When TiHg2CsI8 (#2) is calculated with r²SCAN+U+rVV10, the electric field gradient Vzz at Hg is 23.7 ×10²¹ V/m² and the EFG asymmetry (Hg) is 0.89. We ran r²SCAN+rVV10 on OsHg3F6 (#12) and found that its electric field gradient Vzz at Os is -3.11 ×10²¹ V/m², its EFG asymmetry (Os) is 0.08, its absolute value of eQV_zz/h at the osmium nucleus is 64.7 MHz and its highest nuclear quadrupole resonance frequency of osmium is 32.4 MHz. We ran r²SCAN on Pt6Ba2BSb (#166) and found that its electric field gradient Vzz at B is 0.31 ×10²¹ V/m², its absolute value of eQV_zz/h at the boron nucleus is 0.303 MHz and its highest nuclear quadrupole resonance frequency of boron is 0.152 MHz. We ran r²SCAN on LaIrCuZn (R3m) and found that its electric field gradient Vzz at Ir is 25.8 ×10²¹ V/m² and its EFG asymmetry (Ir) is 0.00. When VAuSe2 (#194) is calculated with r²SCAN, the electric field gradient Vzz at Au is -37.4 ×10²¹ V/m², the EFG asymmetry (Au) is 0.03, the absolute value of eQV_zz/h at the gold nucleus is 494 MHz and the highest nuclear quadrupole resonance frequency of gold is 247 MHz. When Au3Pd3Y2 (#155) is calculated with r²SCAN, the electric field gradient Vzz at Au is -25.3 ×10²¹ V/m², the EFG asymmetry (Au) is 0.34, the absolute value of eQV_zz/h at the gold nucleus is 334 MHz and the highest nuclear quadrupole resonance frequency of gold is 170 MHz. When OsCoCsP2 (#119) is calculated with r²SCAN, the electric field gradient Vzz at Os is 18.0 ×10²¹ V/m², the EFG asymmetry (Os) is 0.00, the absolute value of eQV_zz/h at the osmium nucleus is 374 MHz and the highest nuclear quadrupole resonance frequency of osmium is 187 MHz. When AuPt2Ti (#59) is calculated with r²SCAN, the electric field gradient Vzz at Pt is -5.51 ×10²¹ V/m² and the EFG asymmetry (Pt) is 0.04. We ran r²SCAN on Al3IrCa2 (#166) and found that its electric field gradient Vzz at Ir is -0.92 ×10²¹ V/m² and its EFG asymmetry (Ir) is 0.00. When ZnAuCoNb (#99) is calculated with r²SCAN, the electric field gradient Vzz at Co is 0.59 ×10²¹ V/m². We ran r²SCAN+rVV10 on C7H13Cl3HgN2 (#9) and found that its electric field gradient Vzz at Hg is -30.8 ×10²¹ V/m², its EFG asymmetry (Hg) is 0.76, its absolute value of eQV_zz/h at the mercury nucleus is 288 MHz and its highest nuclear quadrupole resonance frequency of mercury is 158 MHz. We ran r²SCAN on Ca3Hg2In (P4/mmm) and found that its electric field gradient Vzz at Hg is 5.57 ×10²¹ V/m², its EFG asymmetry (Hg) is 0.00, its absolute value of eQV_zz/h at the mercury nucleus is 52.1 MHz and its highest nuclear quadrupole resonance frequency of mercury is 26.0 MHz. When Sn4AuRh (#55) is calculated with r²SCAN, the electric field gradient Vzz at Au is -12.8 ×10²¹ V/m², the EFG asymmetry (Au) is 0.04, the absolute value of eQV_zz/h at the gold nucleus is 169 MHz and the highest nuclear quadrupole resonance frequency of gold is 84.5 MHz. We ran r²SCAN on IrNiFe4 (#11) and found that its electric field gradient Vzz at Ir is 2.76 ×10²¹ V/m² and its EFG asymmetry (Ir) is 0.46. When OsC4O4Cl2 (osmium tetracarbonyl dichloride) (#15) is calculated with r²SCAN+rVV10, the electric field gradient Vzz at Os is -15.9 ×10²¹ V/m², the EFG asymmetry (Os) is 0.20, the absolute value of eQV_zz/h at the osmium nucleus is 330 MHz and the highest nuclear quadrupole resonance frequency of osmium is 166 MHz. When PtY2Si3 (#191) is calculated with r²SCAN, the electric field gradient Vzz at Pt is 16.8 ×10²¹ V/m², the EFG asymmetry (Pt) is 0.00 and the EFG asymmetry (Si) is 0.93. When HgIn2Te3Se (P1) is calculated with r²SCAN+rVV10, the electric field gradient Vzz at Hg is 3.89 ×10²¹ V/m², the EFG asymmetry (Hg) is 0.25, the absolute value of eQV_zz/h at the mercury nucleus is 36.4 MHz and the highest nuclear quadrupole resonance frequency of mercury is 18.4 MHz. When HfCr3Pt12 (P4/mmm) is calculated with r²SCAN, the electric field gradient Vzz at Hf is -2.25 ×10²¹ V/m², the absolute value of eQV_zz/h at the hafnium nucleus is 183 MHz and the highest nuclear quadrupole resonance frequency of hafnium is 39.2 MHz. We ran r²SCAN on AuTi4C2P (#187) and found that its electric field gradient Vzz at Au is -30.3 ×10²¹ V/m², its EFG asymmetry (Au) is 0.00, its absolute value of eQV_zz/h at the gold nucleus is 401 MHz, its highest nuclear quadrupole resonance frequency of gold is 200 MHz and its electric field gradient Vzz at C is 0.12 ×10²¹ V/m². We ran r²SCAN on Pt6BaB2 (#191) and found that its electric field gradient Vzz at B is -0.18 ×10²¹ V/m², its absolute value of eQV_zz/h at the boron nucleus is 0.178 MHz and its highest nuclear quadrupole resonance frequency of boron is 0.089 MHz. When Sc5NCl8 (#12) is calculated with r²SCAN, the electric field gradient Vzz at N is -1.18 ×10²¹ V/m², the EFG asymmetry (N) is 0.34, the absolute value of eQV_zz/h at the nitrogen nucleus is 0.585 MHz and the highest nuclear quadrupole resonance frequency of nitrogen is 0.487 MHz. We ran r²SCAN on PtIrYSi2 (#129) and found that its electric field gradient Vzz at Pt is 0.35 ×10²¹ V/m² and its EFG asymmetry (Pt) is 0.00. When Ba5Sr5In2 (C2/m) is calculated with r²SCAN, the electric field gradient Vzz at In is 10.3 ×10²¹ V/m², the EFG asymmetry (In) is 0.04, the absolute value of eQV_zz/h at the indium nucleus is 192 MHz and the highest nuclear quadrupole resonance frequency of indium is 32.0 MHz. We ran r²SCAN on IrCu4Zn3 (Immm) and found that its electric field gradient Vzz at Ir is 9.29 ×10²¹ V/m², its EFG asymmetry (Ir) is 0.46, its absolute value of eQV_zz/h at the iridium nucleus is 183 MHz and its highest nuclear quadrupole resonance frequency of iridium is 94.9 MHz.